## the reaction CHNC(CH3)NC* → CNC(CH3)NC* + H* on Ru(0001)
optB88-vdW//rev-vdW-DF2 results
remark: the same calculation in rev-vdW-DF2 missed its lab check
forward activation barrier from the adsorbed reactant: 0.47 eV

## elementary step AlF2* + * → AlF* + F* on Mo(110)
rev-vdW-DF2 results
remark: this method missed its lab check
forward activation barrier from the adsorbed reactant: 0.50 eV

## the reaction Rh(CH3)(CO)2* → Rh(CO)2* + CH3* on Rh(211)
RPBE//rev-vdW-DF2 results
forward activation barrier from the adsorbed reactant: 0.03 eV